According to r2SCAN on HSE06 geometries, silicon-site arsenic neighboring a hydrogen interstitial in α-quartz silicon(IV) oxide (charge +1, spin 1/2, about C1 symmetry, nucleus: O with 1 Si at 1.66 Å and 1 As at 1.73 Å, 1.73 Å from the atom with the most spin) (remark: this charge is never the stable one) has a ¹⁷O nuclear quadrupole coupling e²Qq/h of -7.12 MHz and a Voronoi spin population of the atom of 0.208 electrons.

At the HSE06 level, oxygen-site carbon neighboring a hydrogen interstitial in baddeleyite-type hafnium(IV) oxide (charge 0, spin 1/2, on the O site with 3 Hf at a mean 2.08 Å, about C1 symmetry, nucleus: O with 4 Hf at 2.16 to 2.28 Å, 2.88 Å from the atom with the most spin) (remark: this charge is never the stable one; the sign means little, as η is near 1) shows a ¹⁷O nuclear quadrupole coupling e²Qq/h of -0.78 MHz and a ηQ of 0.92.

At the r2SCAN on HSE06 geometries level, Cu on Al's site in alpha-Al2O3 (space group R-3c) (charge -1, spin 1/2, about C1 symmetry, nucleus: O with 3 Al at 1.80 to 1.91 Å and 1 Cu at 2.16 Å, 2.16 Å from the atom with the most spin) shows a ¹⁷O nuclear quadrupole coupling e²Qq/h of 2.30 MHz and a Voronoi spin population of the atom of 0.023 electrons.

At the r2SCAN on HSE06 geometries level, Ir on Ga's site in InGaZnO4 (space group P2/m) (Ga and Zn ordered in rows, charge +1, spin 1/2, about Cs symmetry, nucleus: O with 1 Ir at 2.01 Å and 3 In at 2.21 to 2.29 Å, 2.01 Å from the atom with the most spin) shows a ¹⁷O nuclear quadrupole coupling e²Qq/h of -4.20 MHz and a Voronoi spin population of the atom of 0.013 electrons.

According to DD-PBE0 on HSE06 geometries, a vacancy of Ti in anatase TiO2 (space group I41/amd) (charge -1, spin 1/2, about Cs symmetry, nucleus: O with 1 O at 1.31 Å and 1 Ti at 2.04 Å, part of the defect and with the most spin) (remark: this charge is never the stable one; the state is in doubt; the sign means little, as η is near 1) has a ¹⁷O nuclear quadrupole coupling e²Qq/h of 13.1 MHz.

At the HSE06 level, oxygen-site fluorine neighboring the gallium vacancy in β-gallium sesquioxide (space group C2/m) (charge 0, spin 1, on the Ga site with 4 O at a mean 1.84 Å and the O site with 3 Ga at a mean 1.91 Å, about C1 symmetry, nucleus: O with 3 Ga at 1.86 to 2.01 Å, 4.91 Å from the atom with the most spin) (remark: the sign means little, as η is near 1) shows a ¹⁷O nuclear quadrupole coupling e²Qq/h of -5.67 MHz and a ηQ of 0.93.